Computed values

F1 Ni1 Se5 Si2 (space group #12) by r²SCAN+rVV10 => cell volume per atom 22.9 Å³/atom